Simulation summary

We ran r2SCAN+rVV10 on a (10$\bar{1}$)-oriented surface of monoclinic KTlS [P2$_{1}$/m] and found that its ionization potential is 3.3 eV.
When monoclinic YPd$_{6}$Cd$_{5}$ [P2/m] is calculated with DFT-r2SCAN, the E$_{f}$ is -0.5 eV per atom.
We ran r2SCAN+rVV10 on orthorhombic Sr$_{2}$MnAs$_{2}$ [Cmc2$_{1}$] and found that its weighted surface energy γ̄ (Wulff shape) is 0.906 J m-2.
When ErYAl [Pnma] is calculated with DFT-r2SCAN, the elastic shear modulus is 33 GPa and the modulus of elasticity is 83 GPa.
When a (01$\bar{1}$1)-oriented surface of trigonal ordered Sr$_{0.25}$Ca$_{1.75}$MgO$_{3}$ [P3m1] is calculated with DFT-r2SCAN, the surface formation energy is 0.7 J m-2.
When Zn at the Rh position (Zn$_\text{Rh}$) in monoclinic RhSe$_{2}$Cl$_{7}$ [P2$_{1}$/c] is calculated with r2SCAN+rVV10, against HSE06's band edges, the donor ionisation energy (E$_{C}$ − E$_{D}$) is 1.98 eV, the acceptor ionization energy is 1.89 eV and the ionization energy of the deepest defect level, measured from the nearer band edge is 1.35 eV.
We ran the study of a defect in HSE06 (in r2SCAN's lattice) on Ir at the Ga position (Ir$_\text{Ga}$) in wurtzite gallium nitride [P6$_{3}$mc] and found that its donor level below the CBM (HSE06) is 1.18 eV, its E$_{A}$ − E$_{VBM}$ of the defect (HSE06) is 2.98 eV and its ionisation energy of the defect's deepest level with respect to the nearer band edge (HSE06) is 1.25 eV.
We ran r2SCAN+U+rVV10 on a (001)-oriented surface of tetragonal CdNi$_{2}$O$_{4}$ [I4$_{1}$/amd] (remark: may be polar) and found that its surface formation energy is 1.3 J m-2.